Simulation summary

| formula | space group | functional | remark | ΔE_mix vs. P63/mmc V2CO and P63/mmc Cr2CO [meV per atom] |
|---|---|---|---|---|
| V3Cr5C4O4 | Cm | DFT (r2SCAN) | doubtful: the reference from which the result counts may be unsound | -55.01 |